Simulation summary

crystal; symmetry; case; functional; remark; result
the reaction AlH3(N(CH3)3)* → AlH3* + N(CH3)3* on Al-terminated θ-CuAl2(001) precovered with 2.2 dmap per nm²; -; 1.83 nm² cell, dmap: 1-dimethylamino-2-propoxide; harmonic transition-state theory on optB88-vdW//rev-vdW-DF2; "the same calculation in rev-vdW-DF2 missed its lab check on clean surfaces' barriers; the surface itself rearranges; no saddle, and the path may rise further; may be too fast, as any rise to the separated fragments isn't counted"; "log10 of the forward rate constant in s⁻¹ at 200 °C 12.1; log10 of the forward rate constant in s⁻¹ at 300 °C 12.5; log10 of the forward rate constant in s⁻¹ at 400 °C 12.7; log10(reaction probability per collision from the gas) at 300 °C, site blocking by the layer ignored 0.0"
2H-MoSe₂; P6₃/mmc, No. 194; phosphorus interstitial defect (Pᵢ), with the pure elements as reservoirs; r2SCAN+rVV10 with HSE06 band edges; "a lower state may be missing; not checked against measurements"; "defect formation energy with EF halfway between the VBM and CBM 2.46 eV; thermodynamically stable charge state at EF = E_VBM + Eg/2 -1 e"
regular Hf-O bond near the a-HfO₂/a-SiO₂ interface; -; 2.1 Å into the amorphous HfO2 from interface 1, total charge 0, reaction: among the atoms of Hf-O + H2O, a step that breaks Hf-O, Hf-O, Hf-O and O-H and forms Hf-O, Hf-O, Hf-O, Hf-O, Hf-O and O-H; RPBE + transition-state theory with a kT/h prefactor; "one path at one site in one model; a more direct path may be much lower; not checked against measurements"; "log10(k_forward [s⁻¹]), ZPE included, at 125 °C -10.5; log10(k_forward [s⁻¹]), ZPE included, at 400 °C -0.7; base-10 logarithm of the reverse rate constant (s⁻¹) including zero-point energy at 125 °C 9.5; base-10 logarithm of the reverse rate constant (s⁻¹) including zero-point energy at 400 °C 11.1"
the reaction Ir(hfac)(CO)2* → Ir(CF3C(O)CC(CF3)O)(CO)2* + H* on Ir(211); -; hfac: hexafluoroacetylacetonate; r2SCAN+rVV10//rev-vdW-DF2; this method puts whole depositions too far uphill; reaction energy for separately adsorbed reactants and products -0.19 eV
borophosphosilicate glass (BPSG) with 3 B and 2 P atoms per 14 Si atoms (Si₂₈B₆P₄O₇₅ cell); -; reaction P-O + H2O → P-OH + H-O of one molecule with one P-O bond, at one 1.57 Å bond picked as typical, with the attacked P bonded to 4 O, and the leaving O to 1 P and 1 Si at an angle of 127° to the bond, in the product; r2SCAN+rVV10; the glass is a bond-switching model; "attacked-P Bader charge 3.77 e; q_Bader(leaving O) -1.50 e; Bader charge of the molecule-derived O -1.44 e; partial charge (Bader) on the transferred H 0.67 e"
gas-phase ion-pair formation e⁻ + GeCl2(thf) → GeCl2⁻ + THF⁺ + e⁻; -; thf: tetrahydrofuran; ωB97M-V//ωB97X-D3(BJ); not checked against measurements; 0 K thermochemical threshold energy 8.62 eV
Σ3 (0001) twin boundary in corundum Al2O3; -; -; HSE06; not checked against measurements; specific grain boundary energy 0.721 J/m2
amorphous indium gallium zinc oxide with an atomic ratio of In:Ga:Zn = 4:2:3; -; "Zn atom (neighbours O at 1.90, 1.97, 2.00 and 2.06 Å; nearest metal Zn at 3.18 Å; 2.22 Å from the defect) at interstitial H (charge +1; as a hydroxyl; nearest metals Zn at 2.2 Å, Zn at 2.6 Å, In at 2.6 Å, In at 2.7 Å and In at 2.8 Å)"; r2SCAN; "such values missed their lab check; a learned potential made the glass"; "⁶⁷Zn quadrupole coupling constant (C_Q) 18.6 MHz; electric-field-gradient (EFG) asymmetry η 0.54"
clean TiN(100) surface; -; tris(dimethylamino)(methyl)silane adsorbed, 1.16 nm² cell, gas at 10 Pa; transition-state theory on rev-vdW-DF2//r2SCAN+rVV10; not checked against measurements; log10 θ_mol,eq (fractional, non-reactive) at 250 °C -8.6
V_Zr center (V = vanadium) in free-standing monolayer ZrSe₂ (1T polytype); -; -; HSE06; "the spin is unsure; a carrier spreads over the cell; such sites, shapes and spins missed their lab check"; overall spin moment when the charge is 0 3 μ_B
the coincidence interface of Al3Sc(111) with Ta-terminated WC-type TaN(0001); -; matched at 1:4 surface cells, rotated by 0°, TaN strained by -1.6% and -1.6%; r2SCAN+rVV10; "not checked against measurements; an idealized interface"; work of cleaving inside the Al₃Sc, leaving its interfacial layer attached 3.08 J/m2
indium gallium oxide (amorphous, 3 In per 1 Ga); -; "O atom (neighbours In at 2.12 Å (which has 5 O), In at 2.13 Å (5 O), In at 2.21 Å (5 O), In at 2.44 Å (6 O); 1.59 Å from the defect) at an O vacancy (charge +2; the missing O was bonded to 3 In; nearest metals In at 2.3 Å, In at 2.4 Å, In at 2.5 Å, In at 2.8 Å and Ga at 3.7 Å), 1 eV broadening, energy scale calibrated to ZnO's measured peak"; r2SCAN with half a core hole; "such values missed their lab check; a learned potential made the glass"; "O K-edge absorption onset at a cross section of 0.25 Mb 531.44 eV; intensity-weighted mean energy of the O K-edge absorption (528–548 eV) 538.40 eV; O K-edge XAS peak position (1st of 4 peaks) 533.8 eV; photon energy of O K-edge absorption peak 2 of 4 539.4 eV; O K-edge absorption peak energy (3rd of 4 peaks) 542.0 eV; O K-edge XAS peak position (4th of 4 peaks) 546.6 eV"